| formula | space group | case | functional | remark | result |
|---|---|---|---|---|---|
| Cs3Rh2F9 | P63/mmc | at 300 K | r2SCAN meta-GGA | - | lattice thermal conductivity (k_L) 0.59 W/m·K; isotopically pure κ_ph 0.59 W/m·K; lattice thermal conductivity at a crystallite size of 100 nm 0.53 W/m·K; lattice component of thermal diffusivity 0.33 mm²/s; volumetric specific heat at constant volume 1.82 MJ/(m³ K); heat-capacity-weighted relative anharmonic linewidth (% of phonon frequency) 6.6 |
| Zr3CrS8 | R-3m, no. 166 | for T = 600 K | r2SCAN+rVV10 | metallic, and in good metals electrons carry most of the heat; the lattice part leaves out scattering by electrons, so may be too high | a-axis phonon thermal conductivity κ_ph 3.1 W/m·K; κ_L,b 3.1 W/m·K; lattice thermal conductivity along the c axis 1.1 W/m·K |
| MnCoSe2 | P-4m2, no. 115 | for T = 300 K | r2SCAN+rVV10 | - | a-axis phonon thermal conductivity κ_ph 5.3 W/m·K; κ_L,b 5.3 W/m·K; lattice thermal conductivity along the c axis 1.2 W/m·K |
| MgNiO2 | I41/amd | at 300 K | r2SCAN+U | - | a-axis phonon thermal conductivity κ_ph 39 W/m·K; κ_L,b 39 W/m·K; lattice thermal conductivity along the c axis 36 W/m·K |
| ZnMoO4 | P2/c | at 600 K | r2SCAN meta-GGA | - | a-axis phonon thermal conductivity κ_ph 2.2 W/m·K; κ_L,b 1.3 W/m·K; lattice thermal conductivity along the c axis 3.0 W/m·K |
| alpha-dicobalt silicide | - | for T = 300 K | r2SCAN meta-GGA | metallic, and in good metals electrons carry most of the heat; the lattice part leaves out scattering by electrons, so may be too high | lattice thermal conductivity (k_L) 9.0 W/m·K; isotopically pure κ_ph 9.0 W/m·K; lattice thermal conductivity at a crystallite size of 100 nm 6.5 W/m·K; lattice component of thermal diffusivity 2.6 mm²/s; volumetric specific heat at constant volume 3.46 MJ/(m³ K); heat-capacity-weighted relative anharmonic linewidth (% of phonon frequency) 1.3 |
| Al4RaS7 | Pmn21, no. 31 | for T = 300 K | r2SCAN meta-GGA | - | lattice thermal conductivity (k_L) 1.5 W/m·K; isotopically pure κ_ph 1.5 W/m·K; lattice thermal conductivity at a crystallite size of 100 nm 1.2 W/m·K; lattice component of thermal diffusivity 0.96 mm²/s; volumetric specific heat at constant volume 1.51 MJ/(m³ K); heat-capacity-weighted relative anharmonic linewidth (% of phonon frequency) 1.8 |
| BaAl4Sb2O12 | I4/m | at 600 K | r2SCAN meta-GGA | - | a-axis phonon thermal conductivity κ_ph 3.8 W/m·K; κ_L,b 3.8 W/m·K; lattice thermal conductivity along the c axis 4.8 W/m·K |